First-principles data

rev-vdW-DF2 run on Pb3VPO8 (space group R3m, no. 160) finished: heat of formation = -2.04 eV per atom